Computed values

Ta_Ru defect 1.3 Å beneath the Al-terminated (100) surface of RuAl by rev-vdW-DF2 -> Ta height above the topmost atoms of the clean surface -1.45 Å, off-centre displacement of the tantalum atom 0.20 Å, r(Ta–nearest Ru) 2.55 Å, r(Ta–nearest Al) 2.71 Å, Bader effective charge of Ta 0.44 e, greatest distance moved by a host atom 0.30 Å
Ta in place of one Mo atom 0.1 Å below the Mo/Si-terminated tetragonal MoSi2(110) surface by rev-vdW-DF2 -> Ta height above the topmost atoms of the clean surface 0.06 Å, off-centre displacement of the tantalum atom 0.16 Å, r(Ta–nearest Si) 2.64 Å, Bader effective charge of Ta 0.72 e, greatest distance moved by a host atom 0.06 Å
Ta in place of one Co atom 2.1 Å below the Al/Co-terminated CoAl(110) surface by rev-vdW-DF2 -> Ta height above the topmost atoms of the clean surface -1.67 Å, off-centre displacement of the tantalum atom 0.47 Å, r(Ta–nearest Co) 2.38 Å, r(Ta–nearest Al) 2.64 Å, Bader effective charge of Ta 0.13 e, greatest distance moved by a host atom 0.56 Å
single Ta-for-Cu substitution in the uppermost atomic plane of Cu(111) by rev-vdW-DF2 -> Ta height above the topmost atoms of the clean surface 0.07 Å, off-centre displacement of the tantalum atom 0.07 Å, r(Ta–nearest Cu) 2.58 Å, Bader effective charge of Ta 0.91 e, greatest distance moved by a host atom 0.06 Å
Si-terminated C54-TiSi2(111) with one Ti atom 1.8 Å below the surface replaced by Ta, axis convention a < b < c by rev-vdW-DF2 (remark: the clean surface is partly reconstructed) -> Ta height above the topmost atoms of the clean surface -1.79 Å, off-centre displacement of the tantalum atom 0.03 Å, r(Ta–nearest Si) 2.62 Å, r(Ta–nearest Ti) 3.13 Å, Bader effective charge of Ta 0.82 e, greatest distance moved by a host atom 0.05 Å